Calculated properties

Calculations on a Zn atom (bonded to 4 O; 3.40 Å from the defect) at an O vacancy holding one H (charge -1; as H on metal; the missing O was bonded to 2 In, 1 Ga and 1 Zn; nearest metals Zn at 1.6 Å, In at 2.0 Å, In at 2.7 Å, Ga at 3.3 Å and Zn at 3.4 Å) in low-density amorphous structure of InGaZnO4 at 5.53 grams per cubic centimetre with HSE06 on r2SCAN geometries (remark: such values missed their lab check; a learned potential made the glass; metals trap two of the electrons, and in HSE06 such forms are almost never as stable as charge +1; includes a lasting rearrangement of the glass) yield a zinc-67 quadrupolar coupling C_Q of 10.9 MHz.